Simulation summary

## Mg(Hf) substitutional point defect at the 180° domain wall with (100) wall plane in FE orthorhombic Pca2_1 Hf$_{0.5}$Zr$_{0.5}$O$_2$, tetragonal mode flipped across the wall, polar layers aligned, alternating cation planes along c, charge state -2, fractional position (0, 0, 0) in the non-polar parent cell, 1 defect per 51 Å² of wall, O passing through the cation plane as the wall moves
PBEsol on r2SCAN+rVV10 geometries results
remark: not checked against measurements
barrier to domain-wall motion in the defect-free reference, same wall area: 0.116 eV

## OH adsorbed on AlN(0001), with three F for every four top Al atoms, coverage 1.00 per nm², intact
r2SCAN+rVV10 results
remark: not checked against measurements; the slab has an unscreened polarization field; a bond of the surface opens
E$_{ads}$ (negative for stable adsorption): -2.55 eV

## m-hafnium oxide, complex formed by an oxygen interstitial and substitutional titanium on the hafnium site, charge -1, spin 1/2, about C1 symmetry, nucleus: O with 2 O at 2.03 to 2.30 Å and 3 Hf at 2.12 to 2.32 Å, part of the defect and with the most spin
r2SCAN on HSE06 geometries results
remark: this charge is never the stable one
e²qQ/h for ¹⁷O: -8.03 MHz
Voronoi spin population of the atom: 0.564 electrons

## amorphous ZrO$_2$ on an amorphous Al$_2$O$_3$ substrate, Al atom (bonded to 4 O at 1.74 to 1.81 Å; 2.8 Å from the defect's centre; 1.7 Å into the amorphous Al2O3 from the interface) at an O vacancy (charge 0; 0.9 Å into the amorphous Al2O3 from the interface) in a stack
HSE06 ΔSCF results
remark: atoms' shifts narrowly missed their lab check; one small model of the interface; includes a wider rearrangement of the stack; the frozen core made Al's shifts 12% off in test molecules
defect-induced shift in the Al 2p binding energy of the same atom: 0.09 eV